{"compound": "V3SnO9", "space_group": "Cc, monoclinic", "method": "r²SCAN+U", "energy of formation [eV per atom]": -2.2}
{"compound": "CrBi2SbS6", "space_group": "P2_1/m, monoclinic", "method": "r²SCAN+rVV10", "net moment [μB per atom]": 0.0}